Computed values

When a C atom (in a molecule with no bond to the surface; bonded to 3 H and Hf) of intact adsorbed Hf(MeCp)2Me(OMe) on amorphous SiO2 surface with OH at an areal density of 4.1 nm⁻² (0.69 nm⁻² coverage) is calculated with r²SCAN on r²SCAN+rVV10 geometries (remark: one small patch, and a learned potential made the glass; the surface is metastable, as it has a lower form), the Bader charge of C (ground state) is -0.37 e, the Bader charge of C (with the core hole, counting its charge) is -1.21 e and the adsorbate's gain of Bader electrons with the core hole (which overstates the charge transfer) is 0.05.